DFT results

When a C atom (in C3H9NSi; bonded to 3 H and N; one of 2 alike) of the adsorbed product of the step O-SiMe2(NMe2)* + H → O-SiMe(NMe2)* + CH4 (earlier: SiMe2(NMe2)2 binds at O-H and loses NMe2 as HNMe2) on (101) surface of α-cristobalite SiO2 with a single-silanol density of 4.9 nm⁻² (coverage 0.61 per nm²) is calculated with r2SCAN on r2SCAN+rVV10 geometries (remark: the product may have lower forms), the C Bader charge (ground state) is 0.32 e, the Bader charge on C in the core-hole state, including the charge of the hole is -0.79 e, the screening electrons gained by the adsorbate with the core hole (Bader count, which overstates charge transfer) is 0.08 and the spread of initial-state C 1s binding-energy shifts over like sites (maximum minus minimum) is 0.32 eV. We ran harmonic transition-state theory on r2SCAN+rVV10//rev-vdW-DF2 on the reaction CH3C(CH2)CHC(CH3)CH2O* → dmpd* + O* on Ru(0001) (dmpd: 2,4-dimethylpentadienyl) (remark: the same calculation in rev-vdW-DF2 missed its lab check on barriers) and found that its log10(kf/s⁻¹) at 200 °C is 5.3, its log10(kf/s⁻¹) at 300 °C is 6.8, its log10(kf/s⁻¹) at 400 °C is 7.9 and its log10 of the backward rate constant in site⁻¹ s⁻¹ at 300 °C and unit coverages is -5.5. When HF adsorbate on NH2/NH-terminated β-Si3N4(0001) (6.0 NH2 nm⁻², 6.0 NH nm⁻²) (coverage 0.67 per nm², intact) is calculated with RPA@PBEsol//r2SCAN+rVV10 (remark: not checked against measurements), the energy of adsorption, negative when adsorption is favorable is -0.56 eV. When anatase TiO2 with 1 Zn for Ti and 2 interstitial H in 8 formula units (lowest arrangement found, stress-free, space group P1, the ideal anatase cell's axes a ≤ b, single domain at 0 K and fixed strain) is calculated with LDA (remark: the same calculation in r2SCAN+rVV10 missed its lab check), the mean static dielectric constant ε0 is 38.9, the a-axis static dielectric constant is 48.1, the static dielectric tensor component εbb is 46.9 and the total (ionic + electronic) dielectric constant in the c direction is 21.9. When the reaction Hf(NMe2)4 → Hf(NMe2)3* + NMe2* (Hf(NMe2)4 = tetrakis(dimethylamido)hafnium) at a full inhibitor layer of pyridine (bound by pyridine → C5H4N* + ½ H2; 4.6 per nm²), less one molecule per cell, on clean (110) facet of Mo (1.54 nm² cell) is calculated with r2SCAN+rVV10, the Bader net atomic charge of the reacting Mo at the saddle point is 0.57 e, the Bader net atomic charge of the reacting Hf at the saddle point is 2.39 e and the Bader net atomic charge of the reacting N at the saddle point is -1.19 e. When 1T-TiS2 monolayer, free-standing, with one top-side S point vacancy and one Mg atom (at the transition state for passing through) is calculated with r2SCAN+rVV10, the height relative to the layer mid-plane (negative below) is 0.53 Å, the electrons lost by Mg according to Bader charge analysis is 1.65 e, the Hirshfeld spin population of Mg, N↑ − N↓ is 0.02 Bohr magnetons, the total magnetization is 4 Bohr magnetons, the minimum Mg–S distance is 2.40 Å and the minimum Mg–Ti distance is 2.82 Å. We ran a mean-field microkinetic model on optB88-vdW//rev-vdW-DF2 (worse than guessing on published processes) on thermal ALD of TiSi2 on Si-terminated C49-TiSi2(021) (axes a < c < b) from TiBr4, then SiH4, then H2 (doses: 10 Pa for 2 s then 100 Pa for 10 s then 100 Pa for 10 s, with 5 s purges) (remark: this model missed its lab check; some by-products' volatility is assumed; self-limited growth) and found that its net Si deposition per ALD cycle at 300 °C is 1.1 atoms/nm², its net Ti deposition per ALD cycle at 300 °C is 0.53 atoms/nm², its net Si deposition per ALD cycle at 400 °C is 3.3 atoms/nm² and its net Ti deposition per ALD cycle at 400 °C is 1.6 atoms/nm². When the reaction Si-H* + SiH4 → Si-SiH3* + H2 on Si(110), with one H on each top Si atom (1.25 nm² cell, gas at 10 Pa) is calculated with transition-state theory on HSE06-D3(BJ)//r2SCAN+rVV10 (remark: not checked against measurements), the log10 k_des (k_des in s⁻¹) for the gaseous product at 250 °C is 11.7. When aqueous [Ru(HO2)(H2O)5]²⁺ (octahedral, doublet, ligand bound by 1 O, protonated at O; ligand, in any protonation state: peroxide) is calculated with ωB97M-V/SMD//B3LYP-D4 with no outer waters, the orbital energy of the HOMO is -9.704 eV, the orbital energy of the possibly diffuse LUMO is -0.930 eV, the continuum-model energy of solvation is -957.6 kJ/mol and the molecular dipole moment referenced to the center of mass is 7.72 D. When the gas-phase ion-pair formation e⁻ + SnMe2(CF3) → SnMe2⁺ + CF3⁻ + e⁻ is calculated with ωB97M-V//ωB97X-D3(BJ) (remark: not checked against measurements), the thermochemical threshold Eth(0 K) is 7.60 eV. We ran HSE06 on r2SCAN+rVV10 geometries on a freestanding Hf0.5Zr0.5O2 membrane with (001) faces and 6 cation layers, derived from the polar oIII polymorph (Pca2_1) (polar axis c, Hf and Zr in alternate planes, with 1 × (O replaced by 2 F) on each face per 26 Å² cell, faces named by its polarization as cut) (remark: not checked against measurements; the film left that phase as it relaxed, and what it became depends on the search; the k-mesh can miss a band edge) and found that its ionization potential (IP) on the positive-polarization side is 8.51 eV, its ionization potential (IP) of the negative polar face is 8.67 eV, its E_vac − E_CBM at the positive polar face is 3.23 eV, its P− surface electron affinity is 3.39 eV and its computed E_gap (counting any surface states) is 5.29 eV. When an O vacancy near the o-Hf0.5Zr0.5O2(100)/a-SiO2 interface (0.6 Å into the amorphous SiO2 from interface 1, at a site bonded to 1 Hf + 1 Si) is calculated with TASK (remark: one site in one model; includes a wider rearrangement of the stack; not converged with the cell's size; the same calculation in HSE06 missed its lab check), the disproportionation energy U_eff for 2 D^q → D^(q+1) + D^(q−1), q = +1 is -3.19 eV. When Ni(cyclo[CCHCHCHCH])(NO) adsorbed on Ni/Si-terminated NiSi(111) is calculated with optB88-vdW//rev-vdW-DF2 (remark: the same calculation in rev-vdW-DF2 missed its lab check; some starts fell apart, so it may be short-lived), the formation energy relative to Ni(s), CH4(g), NH3(g), H2O(g) and H2(g) is 6.80 eV. When a 3-atom Al cluster on hydroxylated α-Al2O3(0001), with 15.3 bridging OH per nm² (lowest form found, unreacted with the surface) is calculated with PBEsol (remark: the same calculation in r2SCAN+rVV10 missed its lab check; may include a change of the surface itself; rests on an intact structure that is metastable against reacting with the surface), the per-atom dissociation energy of the supported cluster into isolated adatoms is 0.92 eV, the E_(N−1) + E1 − EN (adsorbed clusters and isolated adatom) is 2.11 eV, the ΔE per atom relative to bulk metal is 1.58 eV and the binding energy per atom relative to free atoms (positive = bound) is 2.23 eV. When the Cu adatom on fcc Cu(100) (ideal cut) is calculated with PBEsol (remark: the same calculation in r2SCAN missed its lab check), the migration activation energy is 0.62 eV and the activation energy of diffusion, formation plus migration is 1.32 eV. We ran ωB97M-V//ωB97X-D3(BJ) on the gas-phase dissociation SnMe(NMe2)2 → Sn(NMe2)2 + CH3 (remark: not checked against measurements) and found that its bond dissociation energy (BDE) at 0 K is 0.96 eV. When NH* dissociation to H* and N* on the Co/Si-terminated CoSi(100) surface is calculated with harmonic transition-state theory on optB88-vdW//rev-vdW-DF2 (remark: the same calculation in rev-vdW-DF2 missed its lab check on barriers), the log10(kf/s⁻¹) at 200 °C is -0.5, the log10(kf/s⁻¹) at 300 °C is 1.9, the log10(kf/s⁻¹) at 400 °C is 3.6 and the log10 of the backward rate constant in site⁻¹ s⁻¹ at 300 °C and unit coverages is 6.6. We ran B3LYP-D4/C-PCM on the intermediate in the aqueous cleavage of the Si-O bond of Si(CH3)2F-OSiH3 (a cluster model of a low-k organosilicate) by water (3 further explicit waters, in pure water, associative path; at this point: adduct) and found that its d(Si–O) for the bond to the leaving group is 1.905 Å. We ran r2SCAN-D4/SMD//B3LYP-D4 with no outer waters on the aqueous conversion of [In(NH3)3(OH)(H2O)2]²⁺ (octahedral, singlet) to [In(NH3)3(OH)(H2O)]²⁺ (trigonal bipyramidal, singlet) (balanced by liquid water) (remark: not checked against measurements) and found that its ΔG°(25 °C) is 16.3 kJ/mol. We ran ωB97M-V//ωB97X-D3(BJ) on the gas-phase dissociation Ru(CO)2(PMe3) → Ru(CO)2 + PMe3 (remark: not checked against measurements) and found that its bond dissociation energy (BDE) at 0 K is 1.83 eV. We ran ωB97M-V/SMD//B3LYP-D4 on the fourth transition state in the aqueous cleavage of the Si-O bond of SiF3-OPO(OH)2 (a cluster model of phosphosilicate glass) by F⁻ (3 further explicit waters, etchant at 1 mol/L, associative path; at this point: Si-O breaks and 2 H transfers) and found that its Wiberg bond index of the Si–O bond to the leaving group is 0.19, its IAO charge on the central Si atom is 2.00 e and its IAO-derived partial atomic charge on the O being displaced is -0.90 e. When Be2Zr in #191 is calculated with r2SCAN (remark: the lattice has imaginary phonons at 295 K in one or more functionals), the cell parameter a is 3.8155 Å and the lattice parameter c is 3.2484 Å. In the lab, it shows a = 3.83, c = 3.25 Å (C32). When an adlayer of atomic Al on Al-terminated θ-CuAl2(001) (1.46 nm² cell) is calculated with optB88-vdW//rev-vdW-DF2 (remark: not checked against measurements), the average formation energy per adsorbate at a coverage of 0.7 nm⁻², relative to bulk Al is 0.00 eV, the average formation energy per adsorbate at a coverage of 10.9 nm⁻², relative to bulk Al is -0.04 eV, the average formation energy per adsorbate at a coverage of 13.7 nm⁻², relative to bulk Al is -0.03 eV, the average formation energy per adsorbate at a coverage of 14.4 nm⁻², relative to bulk Al is -0.03 eV, the average formation energy per adsorbate at a coverage of 15.1 nm⁻², relative to bulk Al is -0.02 eV and the average formation energy per adsorbate at a coverage of 15.7 nm⁻², relative to bulk Al is -0.01 eV. We ran r2SCAN with spin–orbit coupling + Boltzmann transport with a constant mean free path on LuNi2Al3 in P6/mmm (r2SCAN structure) (remark: not checked against measurements) and found that its transverse Lorentz-force magnetoresistance Δρ/ρ (mean over three axes, B × MFP = 100 T nm) is 5.1 %, its transverse Lorentz-force magnetoresistance Δρ/ρ (mean over three axes, B × MFP = 1000 T nm) is 94 %, its orbital LMR at B × MFP = 100 T nm (mean of three axes) is 2.2 % and its orbital LMR at B × MFP = 1000 T nm (mean of three axes) is 29 %.